With PBEsol, we obtain for planar-constrained hexagonal h-AlN with 8.33% of the cations replaced by Mg and 8.33% by Ge (stress-free, one quasi-random Al40Mg4Ge4N48 cell) (remark: not checked against measurements) a lattice constant a of 3.322 Å and a lattice constant c of 4.186 Å. Calculations on planar-constrained hexagonal h-AlN with 25% of the cations replaced by Zn and 25% by Sn (stress-free, one quasi-random Al24Zn12Sn12N48 cell) with r²SCAN (remark: not checked against measurements) yield a lattice constant a of 3.417 Å and a lattice constant c of 4.528 Å. Calculations on planar-constrained hexagonal h-AlN with 16.7% of the cations replaced by Zn and 16.7% by Zr (clamped to the wurtzite phase's (0001) plane at +3% biaxial strain, one quasi-random Al32Zn8Zr8N48 cell) with PBEsol (remark: not checked against measurements) yield a lattice constant a of 3.322 Å and a lattice constant c of 4.460 Å.